Task: estimate the r2SCAN with HSE06's opening result for amorphous SiO₂/largely crystalline HfO₂ with a mixed oxide layer of 50% Bi and 50% Sc at 3.6×10¹⁴ cations/cm² (remark: a learned potential made the glass; this method failed its lab check).
Answer: calculated slab E_g 4.751 eV

Q: What does r2SCAN with HSE06's opening give for a-SiO₂/largely crystalline HfO₂ with a dipole layer of mixed oxide, 50% Dy plus 50% V (remark: a learned potential made the glass; 4f levels left out)?
A: The calculated slab E_g is 3.218 eV.

Task: estimate the r2SCAN with HSE06's opening result for amorphous SiO₂/largely crystalline HfO₂ with a mixed oxide layer of 50% W and 50% Yb at 10.9×10¹⁴ cations/cm² (remark: a learned potential made the glass; this method failed its lab check; 4f levels left out).
Answer: calculated slab E_g 3.575 eV

Task: estimate the r2SCAN with HSE06's opening result for a-SiO₂/largely crystalline HfO₂ with a dipole layer of mixed oxide, 50% Sc plus 50% Te (remark: a learned potential made the glass).
Answer: calculated slab E_g 4.379 eV